First-principles data

Formula, Space group, Theory, n-type Fermi-level limit below E_C [eV], E_F − E_V at the p-type doping limit [eV]
GaSiTe, P-3m1, "the study of doping limits (r²SCAN+rVV10, against HSE06's band edges)", 0.17, -0.77